r2SCAN+rVV10 gives ThI3F in C2/m, monoclinic an energy above competing phases of 14 meV/atom.
r2SCAN+rVV10 gives NaLi2Zn3P3 in R3m, rhombohedral an energy above competing phases of 60 meV/atom and a cohesive energy of 2.78 eV/atom.
r2SCAN+rVV10 gives VO2F in Cmcm an energy above competing phases of 38 meV/atom.
r2SCAN gives Cs2PbSn in Pmmn an energy above competing phases of 17 meV/atom.
r2SCAN+rVV10 predicts that MoP3S2 in P-3m1, trigonal has an energy above competing phases of 29 meV/atom.
r2SCAN+rVV10 predicts that K3Ru4P5 in C2/m, monoclinic has an energy above competing phases of 33 meV/atom and a states at Fermi level of 0.27 per eV per atom.
HSEsol gives NaLi3Cl4 in I-42m, tetragonal an energy above competing phases of 41 meV/atom.
r2SCAN+U gives AlMoO3 in R-3, rhombohedral an energy above competing phases of 19 meV/atom.
PBE gives BaNdCr2O6 in P4/mmm, tetragonal an energy above competing phases of 56 meV/atom and a states at Fermi level of 0.34 per eV per atom.
r2SCAN gives LiYZr2O6 in Pmc21, orthorhombic an energy above competing phases of 15 meV/atom.
r2SCAN gives Cs2Cr7O16 in P-42m an energy above competing phases of 45 meV/atom.
r2SCAN+U predicts that Ba2NiIrO6 in C2/m, monoclinic has an energy above competing phases of 18 meV/atom.
r2SCAN+U gives Ag2TiF7 in P21, monoclinic an energy above competing phases of 3 meV/atom.
PBE predicts that Li2Mn5F12 in C2/m, monoclinic has an energy above competing phases of 47 meV/atom.
r2SCAN gives NaCaAlF6 in P-6c2 an energy above competing phases of 39 meV/atom.
r2SCAN+rVV10 predicts that RbCrI3 in P-1 has an energy above competing phases of 33 meV/atom.
r2SCAN+rVV10 predicts that Cu2PtCl6 in R-3, rhombohedral has an energy above competing phases of 19 meV/atom.
r2SCAN gives PbLu2O4 in Cmcm, orthorhombic an energy above competing phases of 120 meV/atom.
r2SCAN gives Cs2LiYSb2 in P42/nmc, tetragonal an energy above competing phases of -23 meV/atom.
PBE predicts that SrMoSiN4 in I-4, tetragonal has an energy above competing phases of 2 meV/atom.
r2SCAN gives Rb2CuAuSe2 in P2/m, monoclinic an energy above competing phases of 0 meV/atom.
r2SCAN gives PdPtBe2 in I4/mmm, tetragonal an energy above competing phases of -8 meV/atom and a states at Fermi level of 0.24 per eV per atom.
r2SCAN predicts that Ni3Pd4H2 in I-4m2, tetragonal has an energy above competing phases of 57 meV/atom.
vdW-DF3-opt2 predicts that Na3ScZrSe5 in Cm, monoclinic has an energy above competing phases of 30 meV/atom.